First-principles data

Within HSE06, the neutral arsenic vacancy in AuGeAs2 [I-42d] (32-site supercell, all Δμ = 0 relative to the elemental phases) (remark: doubtful: it includes the strain energy of another functional's geometry) is found to have an E_form of 1.47 eV.
Within HSE06, a neutral Ag-on-Au antisite (next to 6 Ag, 4 Au and 2 Ga) in Au5Ag6Ga [C2/m] (36-atom cell, from the pure elements) (remark: doubtful: it includes the strain energy of another functional's geometry) is found to have an E_form of 0.04 eV.
The neutral indium vacancy (site 1 of 8) in In8P7Sb [R3m] (48-site supercell, all Δμ = 0 relative to the elemental phases) was studied in SevenNet-0 (machine-learned potential), where its E_form equals 2.81 eV.
A neutral copper-on-gold antisite in AuCu7 [Fm-3m] (32-atom simulation cell, Cu-rich chemical potentials) was studied in SOGGA, where its E_form equals 0.04 eV.
The neutral copper vacancy (site 1 of 2) in Cu2In2SiS6 [Cc] (44-site supercell, all Δμ = 0 relative to the elemental phases) was studied in PBEsol, where its E_form equals 0.76 eV.
Within PBEsol, a neutral iridium-on-niobium antisite in NbIr2Rh [P4/mmm] (32-site supercell, all Δμ = 0 relative to the elemental phases) is found to have an E_form of 3.32 eV.
Within r2SCAN, the neutral oxygen self-interstitial in Ba3Rh2BiO9 [P-3m1] (30-site supercell, all Δμ = 0 relative to the elemental phases) is found to have an E_form of 1.08 eV.
Within r2SCAN, the neutral indium vacancy in AgInGeSe4 [I-4] (35-site supercell, all Δμ = 0 relative to the elemental phases) is found to have an E_form of 3.70 eV.